TaC (space group Fm-3m), Na migration by the interstitial mechanism by optB86b-vdW on r2SCAN geometries (remark: not checked against measurements) => migration barrier (in all three dimensions) 0.93 eV, solution energy at the highest saddle (against bulk Na) 11.93 eV
Ta₂AlC (space group P6₃/mmc), Ir interstitial migration by DFT (r2SCAN) (remark: not checked against measurements) => migration barrier (within the (001) plane) 0.50 eV, upper bound on the migration barrier (in all three dimensions) 10.25 eV, solution energy at the highest saddle (against bulk Ir) 0.92 eV
OsAl (space group Pm3̄m), vacancy-mediated migration of Be, replacing aluminum, with an aluminum-site vacancy as its partner by optB86b-vdW on r2SCAN geometries (remark: not checked against measurements; an upper bound; activation energies built on it missed their lab check) => migration barrier (in all three dimensions) 3.37 eV, top of the highest hop in which the guest moves (above the lowest guest-vacancy pair) 2.83 eV
diffusion of the interstitial B along the coincidence interface of NiAl(110) with O-terminated α-quartz SiO2(0001), matched at 15:8 surface cells, rotated by 30°, SiO2 strained by 2.9% and 0.8% by RPBE (remark: the same calculation in r2SCAN missed its lab check; an idealized interface; a path might leave an antisite behind; some host atoms leave their sites in the lowest form) => migration barrier (along [001]) 1.74 eV, migration barrier (along [1-10]) 1.74 eV, migration barrier in the easiest direction minus the bulk's 1.57 eV, migration barrier in the easiest direction minus the bulk's, plus the segregation energy -1.61 eV
titanium mononitride (space group Fm3̄m), vacancy-mediated migration of Rh, replacing titanium, with a titanium-site vacancy as its partner by PBEsol on r2SCAN geometries (remark: not checked against measurements; activation energies built on it missed their lab check) => migration barrier (in all three dimensions) 3.16 eV, top of the highest hop in which the guest moves (above the lowest guest-vacancy pair) 1.56 eV
cobalt disilicide (space group Fm3̄m), vacancy-mediated migration of Rh, replacing cobalt, with a cobalt-site vacancy as its partner by RPBE on r2SCAN geometries (remark: not checked against measurements; an upper bound; activation energies built on it missed their lab check) => migration barrier (in all three dimensions) 2.20 eV, top of the highest hop in which the guest moves (above the lowest guest-vacancy pair) 1.44 eV
diffusion of the pair of substitutional C and a vacancy on Si sites in bulk tetragonal MoSi2 by DFT (r2SCAN) (remark: this method missed its lab check) => migration barrier 1.26 eV
cubic boron arsenide (space group F4̄3m), Cr interstitial migration, path: the lowest for long-range travel, charge +1 by DFT (r2SCAN) (remark: not checked against measurements) => migration barrier 1.70 eV, migration volume (positive if pressure raises the barrier) 5.0 Å³, slope of the migration barrier with tensile biaxial strain in the (001) plane -68 meV/%, slope of the migration barrier with tensile strain under uniaxial stress along [110] (minimum over orientations) -72 meV/%, slope of the migration barrier with tensile strain under uniaxial stress along [110] (maximum over orientations) 5 meV/%
tungsten carbide (space group P6̄m2), vacancy-mediated migration of K, replacing tungsten, with a tungsten-site vacancy as its partner by optB86b-vdW on r2SCAN geometries (remark: not checked against measurements; activation energies built on it missed their lab check) => migration barrier (within the (001) plane) 4.75 eV, upper bound on the migration barrier (in all three dimensions) 4.75 eV, top of the highest hop in which the guest moves (above the lowest guest-vacancy pair) 1.60 eV
diffusion of the pair of substitutional Cu and a vacancy on Ni sites in bulk CsCl-type NiAl by DFT (r2SCAN) (remark: not checked against measurements) => migration barrier 2.82 eV
NbN (space group P-6m2), Mn migration by the vacancy mechanism, on Nb's site, paired with a vacancy of Nb by PBEsol on r2SCAN geometries (remark: not checked against measurements; activation energies built on it missed their lab check) => migration barrier (within the (001) plane) 2.68 eV, upper bound on the migration barrier (in all three dimensions) 3.29 eV, top of the highest hop in which the guest moves (above the lowest guest-vacancy pair) 1.65 eV
rhodium aluminide (space group Pm3̄m), vacancy-mediated migration of In, replacing rhodium, with a rhodium-site vacancy as its partner by RPBE on r2SCAN geometries (remark: not checked against measurements; an upper bound; activation energies built on it missed their lab check) => migration barrier (in all three dimensions) 3.06 eV, top of the highest hop in which the guest moves (above the lowest guest-vacancy pair) 0.92 eV
H interstitial transport along the (111) twin in MnP-structured NiSi by RPBE (remark: not checked against measurements) => migration barrier (along [1-10]) 0.82 eV, migration barrier (in the plane, perpendicular to [1-10]) 0.82 eV, migration barrier in the easiest direction minus the bulk's 0.56 eV, migration barrier in the easiest direction minus the bulk's, plus the segregation energy -0.15 eV
RhSi (space group Pnma), Cu migration by the vacancy mechanism, on Si's site, paired with a vacancy of Si, axes b < a < c by PBEsol on r2SCAN geometries (remark: not checked against measurements; activation energies built on it missed their lab check) => migration barrier (along [010]) 0.49 eV, upper bound on the migration barrier (in all three dimensions) 1.76 eV, top of the highest hop in which the guest moves (above the lowest guest-vacancy pair) 0.39 eV
titanium disilicide (space group Cmcm), Cr interstitial migration, setting with a shortest and b longest by PBEsol on r2SCAN geometries (remark: not checked against measurements) => migration barrier (within the (010) plane) 3.33 eV, upper bound on the migration barrier (in all three dimensions) 3.72 eV, solution energy at the highest saddle (against bulk Cr) 5.32 eV